* amorphous indium zinc oxide with an atomic In:Zn ratio of 1:3, Zn atom (with a share of the trapped electrons; neighbours O at 1.98, 1.98 and 2.00 Å; nearest metal In at 2.82 Å; 3.89 Å from the defect) at interstitial H (charge -1; as a hydroxyl; nearest metals Zn at 2.4 Å, Zn at 2.7 Å, Zn at 2.7 Å, In at 2.8 Å and In at 2.9 Å): HSE06 ΔSCF on r2SCAN geometries (remark: not checked against measurements; a learned potential made the glass; it may ionize in a larger cell; metals trap two of the electrons, and in HSE06 such forms are almost never as stable as charge +1; includes a lasting rearrangement of the glass; without the cell's charged background, about 0.2 eV higher per unit of positive charge) Zn 2p binding energy relative to the average for zinc in the defect-free film -0.33 eV